crystal	symmetry	system	theory	remark	result
chalcopyrite AgGaSe$_2$	-	-	the study of doping limits (r2SCAN+rVV10, against HSE06's band edges)	-	n-type doping limit below the conduction-band bottom 0.42 eV; p-type doping limit above the valence-band top -0.23 eV
C$_3$NSc$_8$	R-3m	(0001) slab	r2SCAN+rVV10	-	surface energy 1.45 J/m²
Bi$_2$O$_6$Os	C2/c	-	r2SCAN meta-GGA	-	net moment 0.00 μB per atom
MgNa$_2$O$_4$Si	Pc	-	r2SCAN meta-GGA	-	energy of formation -2.68 eV per atom
AgInMgSe$_3$	Cm	(010) slab	the study of adsorption in HSE06 (starting from r2SCAN+rVV10's structures)	at this coverage	adsorption energy of H by HSE06 1.23 eV
Na3ErBr6	P21/c	-	r2SCAN+rVV10	-	shear modulus 11 GPa; Young's modulus 27 GPa
Au$_3$Ga$_2$Sr$_2$	Cmcm	-	r2SCAN meta-GGA	-	shear modulus 22 GPa; Young's modulus 59 GPa
Na2Lu2B2TeO10	P21/c	(010) surface	r2SCAN+rVV10	-	semilocal electron affinity 2.12 eV; semilocal ionisation energy 5.96 eV
one-dimensional long-period superstructure Cu$_3$Pd	P4/mmm	(117) slab	the study of adsorption in HSE06+D4 (starting from r2SCAN's structures)	-	adsorption energy of H by HSE06+D4 -0.51 eV; adsorption energy of CO by HSE06+D4 -1.44 eV; adsorption energy of H less that of CO by HSE06+D4 0.93 eV
Ruddlesden-Popper Ba2ZrO4	I4/mmm	interstitial Co	r2SCAN meta-GGA	-	binding energy of one added Co atom -3.93 eV; volume that one added Co atom takes up 10.7 Å³; change of the cell's net moment with one Co atom added 1 μB
Br$_2$CsIPb	P4/mbm	-	r2SCAN meta-GGA	-	shear modulus 8 GPa; Young's modulus 22 GPa
Zr4Ga3C6	P63/mmc	-	HSE06 hybrid DFT	-	calculated band gap 0.00 eV